Computed values

Q: What does DFT-HSE06 give for the (1 0 0) facet of stannite Cu2HgSiTe4 (9.1 Å thick film)?
A: The electron affinity is 4.7 eV.